Task: estimate the transition-state theory on HSE06-D3(BJ)//r2SCAN+rVV10 result for the reaction O-[C4H12NSi]* + WCl5 → O-WCl4* + [C4H12NSi]Cl at a full inhibitor layer of bis(dimethylamino)dimethylsilane (bound by SiMe2(NMe2)2 + H* → SiC4H12N* + C2H7N; 1.8 per nm²) on a-Al$_{2}$O$_{3}$ with a surface OH coverage of 7.2 per nm² (1.11 nm² supercell, gas pressure 10 Pa) (remark: not checked against measurements; from a constrained structure, not a true saddle; one patch of a glass that a learned potential made; the slab has a lower form; the true top may be higher; with estimated vibrations).
Answer: activation energy of the reaction from the adsorbed state, from the local Arrhenius slope at 400 °C 0.41 eV, log10 of the rate constant from the adsorbed state in s⁻¹ at 400 °C 10.1, log k$_{b}$ (base 10, backward reaction, s⁻¹) at 400 °C 6.8 and log10 of the reaction probability at 400 °C -1.2

Q: What does transition-state theory on rev-vdW-DF2//r2SCAN+rVV10 give for the reaction N-H* + MoF6 → N-MoF5* + HF on amorphous Si$_{3}$N$_{4}$ with surface densities of 4.3 NH$_{2}$ and 4.3 NH per nm² (1.16 nm² supercell, gas pressure 10 Pa) (remark: this method missed its lab check on sticking probabilities; a lower path may exist; its edge-sharing tetrahedra may be unusually reactive; one patch of a glass that a learned potential made; the slab has a lower form)?
A: The activation energy of the reaction from the adsorbed state, from the local Arrhenius slope at 250 °C is 0.48 eV, the log10 of the rate constant from the adsorbed state in s⁻¹ at 250 °C is 7.5, the log k$_{b}$ (base 10, backward reaction, s⁻¹) at 250 °C is 9.2 and the log10 of the reaction probability at 250 °C is -2.2.

Task: estimate the transition-state theory on r2SCAN+rVV10 result for the reaction Ru(tmm)(CO)3 → Ru(tmm)(CO)2* + CO (Ru(tmm)(CO)3 = tricarbonyl(trimethylenemethane)ruthenium) at a full inhibitor layer of tris(dimethylamino)(methyl)silane (bound by SiMe(NMe2)3 + H* → SiC5H15N2* + C2H7N; 0.7 per nm²) on methylated amorphous SiO$_{2}$ as a model for SiOCH, with 2.8 Si–CH$_{3}$ nm⁻² and 1.4 OH nm⁻² (1.45 nm² supercell, gas pressure 10 Pa) (remark: not checked against measurements; one patch of a glass that a learned potential made; the slab may have a lower form; with estimated vibrations).
Answer: activation energy of the reaction from the adsorbed state, from the local Arrhenius slope at 250 °C 1.95 eV, log10(ν / s⁻¹) of the reaction out of the adsorbed state at 250 °C 13.1, log10 of the rate constant from the adsorbed state in s⁻¹ at 250 °C -5.7, log k$_{b}$ (base 10, backward reaction, s⁻¹) at 250 °C 10.6, Arrhenius desorption energy E$_{des}$ of the gaseous product, T = 250 °C 0.19 eV and log10 of the pre-exponential factor for product desorption in s⁻¹ at 250 °C 14.0

Task: estimate the transition-state theory on ωB97M-V//r2SCAN+rVV10 result for the reaction Hf(NMe2)4 → HfC8H24N4(H)* (in which the surface's O-H bond parts, with what it took from the surface in brackets; Hf(NMe2)4 = tetrakis(dimethylamido)hafnium) at a full inhibitor layer of methoxytrimethylsilane (bound by SiMe3(OMe) + H* → SiC3H9* + CH4O; 2.5 per nm²) on a-HfO$_{2}$ with a surface OH coverage of 6.7 per nm² (1.19 nm² supercell, gas pressure 10 Pa) (remark: not checked against measurements; an unconfirmed saddle; one patch of a glass that a learned potential made; with estimated vibrations).
Answer: activation energy of the reaction from the adsorbed state, from the local Arrhenius slope at 250 °C 0.35 eV, log10 of the rate constant from the adsorbed state in s⁻¹ at 250 °C 7.8 and log10(forward TOF / s⁻¹) at 250 °C, without the back reaction -0.8

Task: estimate the transition-state theory on rev-vdW-DF2//r2SCAN+rVV10 result for the reaction MoO2Cl2 → MoOCl2* + O* at a full inhibitor layer of CF3COOH (bound by CF3COOH → C2OF3* + O* + ½ H2; 3.9 per nm²) on clean Mo(110) surface (1.54 nm² supercell, gas pressure 10 Pa) (remark: not checked against measurements; its electronic state is in doubt; with estimated vibrations).
Answer: activation energy of the reaction from the adsorbed state, from the local Arrhenius slope at 400 °C 0.39 eV, log10 of the rate constant from the adsorbed state in s⁻¹ at 400 °C 10.3, log k$_{b}$ (base 10, backward reaction, s⁻¹) at 400 °C 12.3 and log10(forward TOF / s⁻¹) at 400 °C, without the back reaction 4.2

Task: estimate the transition-state theory on optB88-vdW//r2SCAN+rVV10 result for the reaction Mo(MeCp)(CO)2(NO) → Mo(MeCp)(CO)(NO)* + CO* (Mo(MeCp)(CO)2(NO) = dicarbonyl(methylcyclopentadienyl)(nitrosyl)molybdenum) on clean Cu(111) surface (0.88 nm² supercell, gas pressure 10 Pa) (remark: r2SCAN+rVV10 missed its lab check on sticking probabilities; a lower path may exist; the saddle may be that of another motion; with estimated vibrations).
Answer: activation energy of the reaction from the adsorbed state, from the local Arrhenius slope at 250 °C 0.38 eV, log10 of the rate constant from the adsorbed state in s⁻¹ at 250 °C 9.7, log k$_{b}$ (base 10, backward reaction, s⁻¹) at 250 °C 4.7 and log10(forward TOF / s⁻¹) at 250 °C, without the back reaction 2.7

Task: estimate the transition-state theory on r2SCAN+rVV10 result for the reaction HexSH → C6H13S* + H* (by S-H scission, on the surface's metal atoms; HexSH = hexanethiol) on bare TiN(100) (1.16 nm² cell, gas at 10 Pa) (remark: this method missed its lab check on sticking probabilities; a structure isn't fully relaxed; crowded by its periodic images; with estimated vibrations).
Answer: activation energy of the reaction from the adsorbed state, from the local Arrhenius slope at 250 °C 0.47 eV, log10(ν / s⁻¹) of the reaction out of the adsorbed state at 250 °C 12.8, log10 of the rate constant from the adsorbed state in s⁻¹ at 250 °C 8.2, log k$_{b}$ (base 10, backward reaction, s⁻¹) at 250 °C 4.1 and log10 of the reaction probability at 250 °C 0.0

Task: estimate the transition-state theory on r2SCAN+rVV10 result for the reaction Hf(MeCp)2Me2 → C14H19Hf* + H* (by C-H scission; Hf(MeCp)2Me2 = dimethylbis(methylcyclopentadienyl)hafnium) at a full inhibitor layer of aniline (bound by aniline → C6H6N* + ½ H2; 2.0 per nm²), less one molecule per cell, on clean W(110) surface (1.48 nm² supercell, gas pressure 10 Pa) (remark: not checked against measurements; an unconfirmed saddle; with estimated vibrations).
Answer: activation energy of the reaction from the adsorbed state, from the local Arrhenius slope at 250 °C 0.27 eV, log10(ν / s⁻¹) of the reaction out of the adsorbed state at 250 °C 13.1, log10 of the rate constant from the adsorbed state in s⁻¹ at 250 °C 10.5, log k$_{b}$ (base 10, backward reaction, s⁻¹) at 250 °C 0.0 and log10 of the reaction probability at 250 °C 0.0

Q: What does transition-state theory on optB88-vdW//r2SCAN+rVV10 give for the reaction Ru(cymene)(chd) → C16H21Ru* + H* (by C-H scission; Ru(cymene)(chd) = (1,3-cyclohexadiene)(p-cymene)ruthenium) at a full inhibitor layer of (dimethylamino)trimethylsilane (bound by SiMe3(NMe2) → SiC5H14N* + ½ H2; 1.9 per nm²) on clean Ru(0001) surface (1.57 nm² supercell, gas pressure 10 Pa) (remark: not checked against measurements; the inhibitors move aside, over an unknown barrier; with estimated vibrations)?
A: The activation energy of the reaction from the adsorbed state, from the local Arrhenius slope at 250 °C is 1.52 eV, the log10 of the rate constant from the adsorbed state in s⁻¹ at 250 °C is -2.3, the log k$_{b}$ (base 10, backward reaction, s⁻¹) at 250 °C is 11.6 and the log10 of the reaction probability at 250 °C is -15.1.

Q: What does transition-state theory on optB88-vdW//r2SCAN+rVV10 give for the reaction O-H* + MoO2Br2 → O-MoO2Br* + HBr on Cu$_{2}$O(100) model of the Cu native oxide, with 5.6 bridging OH sites per nm² (1.43 nm² supercell, gas pressure 10 Pa) (remark: r2SCAN+rVV10 missed its lab check on sticking probabilities; an electron probably moves on adsorption; its electronic state is in doubt; the path was followed in a higher electronic state)?
A: The activation energy of the reaction from the adsorbed state, from the local Arrhenius slope at 250 °C is 0.54 eV and the log10 of the rate constant from the adsorbed state in s⁻¹ at 250 °C is 7.8.

Q: What does transition-state theory on rev-vdW-DF2//r2SCAN+rVV10 give for the reaction GeH4 → GeH3* + H* on bare Si(100) in the p(2×2) buckled-dimer reconstruction (1.18 nm² supercell, gas pressure 10 Pa) (remark: this method missed its lab check on sticking probabilities; a lower path may exist)?
A: The activation energy of the reaction from the adsorbed state, from the local Arrhenius slope at 250 °C is 0.35 eV, the log10 of the rate constant from the adsorbed state in s⁻¹ at 250 °C is 9.0, the log k$_{b}$ (base 10, backward reaction, s⁻¹) at 250 °C is -7.0 and the log10 of the reaction probability at 250 °C is -2.6.

Q: What does transition-state theory on optB88-vdW//r2SCAN+rVV10 give for the reaction O-H* + Ru(EtCp)2 → O-Ru(EtCp)* + EtCpH (Ru(EtCp)2 = bis(ethylcyclopentadienyl)ruthenium) at a full inhibitor layer of (dimethylamino)trimethylsilane (bound by SiMe3(NMe2) + H* → SiC3H9* + C2H7N; 3.0 per nm²) on hydroxylated monoclinic ZrO2(-111), with 4.5 bridging OH per nm² (1.33 nm² cell, gas at 10 Pa) (remark: not checked against measurements; from a constrained structure, not a true saddle; with estimated vibrations)?
A: The activation energy of the reaction from the adsorbed state, from the local Arrhenius slope at 250 °C is 5.82 eV, the log10 of the rate constant from the adsorbed state in s⁻¹ at 250 °C is -43.6 and the log10 of the reaction probability at 250 °C is -55.6.

Task: estimate the transition-state theory on optB88-vdW//r2SCAN+rVV10 result for the reaction Si-H* + HfCl4 → Si-Cl* + HfHCl3 on H/Si$_{0.5}$Ge$_{0.5}$(100)-(2×1) (two H per dimer, one on each atom) (1.22 nm² supercell, gas pressure 10 Pa) (remark: r2SCAN+rVV10 missed its lab check on sticking probabilities; one random arrangement of the alloy).
Answer: activation energy of the reaction from the adsorbed state, from the local Arrhenius slope at 250 °C 1.12 eV, log10 of the rate constant from the adsorbed state in s⁻¹ at 250 °C 1.3, log k$_{b}$ (base 10, backward reaction, s⁻¹) at 250 °C 11.1 and log10 of the reaction probability at 250 °C -10.3